Simulation summary

GGA-PBEsol run on N7 Ti6 Zr1 (No. 139), Cl_{N} center (site 1 of 4), Cl doping level: 14.3% finished: density of states N(E) averaged over approximately EF ± 0.4 eV = 0.452 states/eV per atom
HSE12s run on Cu4 Nb4 Si4 Ta1 (No. 87) finished: density of states N(E) averaged over approximately EF ± 0.4 eV = 0.243 states/eV per atom
GGA-PBEsol run on Fe1 Ni5 Pd2 (No. 55), V_{Fe}^× center, 32-atom supercell finished: density of states N(E) averaged over approximately EF ± 0.4 eV = 1.268 states/eV per atom, degree of spin polarisation around EF = -55.21 %, maximum site-projected spin moment = 2.983 μ_B
r²SCAN run on titanium disilicide (No. 153), Mg_{Ti} center, on 1 of 9 sublattice sites finished: density of states N(E) averaged over approximately EF ± 0.4 eV = 0.383 states/eV per atom
HISS run on B20 nickel monosilicide, Rh_{Si} center, on 1 of 16 sublattice sites finished: density of states N(E) averaged over approximately EF ± 0.4 eV = 0.200 states/eV per atom
r2SCAN+SOC run on I1 Mo3 S3 (No. 148), V_{I}^× center, 28-atom supercell finished: density of states N(E) averaged over approximately EF ± 0.4 eV = 0.560 states/eV per atom
HSEsol run on La1 Pd1 Zn1 (No. 62) finished: density of states N(E) averaged over approximately EF ± 0.4 eV = 0.508 states/eV per atom
HSE03 run on Dy1 Ge2 Ni2 (No. 139) finished: density of states N(E) averaged over approximately EF ± 0.4 eV = 0.486 states/eV per atom, degree of spin polarisation around EF = -7.56 %, maximum site-projected spin moment = 5.067 μ_B
r²SCAN run on Ca2 Ga4 Si1 Zn3 (No. 115), Ga_{Zn}^× center (4-fold site), 30-atom supercell finished: density of states N(E) averaged over approximately EF ± 0.4 eV = 0.224 states/eV per atom
SOGGA run on Ba4GaFeSe2 (Pm) finished: density of states N(E) averaged over approximately EF ± 0.4 eV = 0.864 states/eV per atom, degree of spin polarisation around EF = -29.73 %, maximum site-projected spin moment = 2.628 μ_B
HISS run on Ca2 Ni1 Zn7 (No. 21), Au_{Zn} center (site 2 of 5), on 1 of 21 sublattice sites (remark: doubtful) finished: density of states N(E) averaged over approximately EF ± 0.4 eV = 0.330 states/eV per atom
rev-vdW-DF2 run on Pt4 S3 Se7 Ti1 (No. 156), V_{Se}^× center (site 1 of 7), 45-atom supercell (remark: doubtful: the average over energy may be far from the value at the Fermi level itself, and can even change the other way) finished: density of states N(E) averaged over approximately EF ± 0.4 eV = 0.286 states/eV per atom
GGA-PBEsol run on Ga2 Hf1 Zr1 (No. 9) finished: density of states N(E) averaged over approximately EF ± 0.4 eV = 0.584 states/eV per atom
HSE run on Al12 Co1 (No. 204) finished: density of states N(E) averaged over approximately EF ± 0.4 eV = 0.323 states/eV per atom
r²SCAN run on Au4 Bi2 Ge1 (No. 11) finished: density of states N(E) averaged over approximately EF ± 0.4 eV = 0.382 states/eV per atom
r²SCAN run on Bi1 Cu3 S4 (No. 31), Sn_{Bi} center, on 1 of 4 sublattice sites finished: density of states N(E) averaged over approximately EF ± 0.4 eV = 0.593 states/eV per atom
GGA-PBEsol run on Ge1 La6 Sn1 (No. 123), V_{La}^× center (next to 8 La and 4 Sn), 32-atom supercell finished: density of states N(E) averaged over approximately EF ± 0.4 eV = 1.160 states/eV per atom
r²SCAN run on F6 K3 Zn1 (No. 87), F_{i}^× center, 30-atom supercell finished: density of states N(E) averaged over approximately EF ± 0.4 eV = 0.487 states/eV per atom
r2SCAN+SOC run on Mg5 Sr1 (No. 191) finished: density of states N(E) averaged over approximately EF ± 0.4 eV = 0.549 states/eV per atom
MS-PBEl run on P1 Te1 Y2 (No. 160) finished: density of states N(E) averaged over approximately EF ± 0.4 eV = 0.419 states/eV per atom
N12 run on La2 N2 Ni1 (No. 69) finished: density of states N(E) averaged over approximately EF ± 0.4 eV = 0.426 states/eV per atom
GGA-PBEsol run on Ir1 Mg1 O6 Sr1 (No. 149) finished: density of states N(E) averaged over approximately EF ± 0.4 eV = 0.539 states/eV per atom
optB86b-vdW run on Ag1 Au1 Bi1 Se3 (No. 11) finished: density of states N(E) averaged over approximately EF ± 0.4 eV = 0.413 states/eV per atom
GGA-PBEsol run on Au1 Bi3 Ca4 (No. 123) finished: density of states N(E) averaged over approximately EF ± 0.4 eV = 0.328 states/eV per atom